Calculated properties

AuF₃₀LiSi₄Zn₄ in P1 by HSE06 -> computed band gap with spin-orbit coupling 3.64 eV
K12BaY13SbS25 in P1 by HSE06 -> computed band gap with spin-orbit coupling 2.00 eV